With DD-PBE0 on r2SCAN geometries, we obtain for an extra Ag atom in organosilicate glass (SiCOH) with one methyl group to each Si (charge 0, mean over cells' lowest sites) (remark: not checked against measurements; the glass is a bond-switching model) an E_sol vs. isolated Ag atom of 0.14 eV.
With r²SCAN, we obtain for interstitial P in Ta2N (P-31m) (most stable site, P takes a site of N and pushes that atom out, P next to 6 Ta, host N displaced off the lattice sites, P taken from PH3 with release of H2) (remark: not checked against measurements; the lowest interstitial has a host atom off its site, which may take a high barrier to reach; in the undisturbed crystal it would dissolve less, bind to vacancies more strongly and perhaps move faster) an energy of solution ΔE_sol (ZPE not included) of 2.33 eV and a ZPE-corrected solution energy of 2.18 eV.
With optB86b-vdW on r2SCAN geometries, we obtain for a Cd-on-Al substitution in Mo3Al (Pm-3n) (remark: not checked against measurements) a dissolution energy of Cd with elemental bulk Cd and Al as reference states of 2.21 eV.
Calculations on a Ca-on-Nb substitution in niobium(III) nitride (NbN) (P-6m2) with RPBE on r2SCAN geometries (remark: not checked against measurements; a structure wasn't relaxed in its final electronic state) yield a dissolution energy of Ca with elemental bulk Ca and Nb as reference states of 2.59 eV.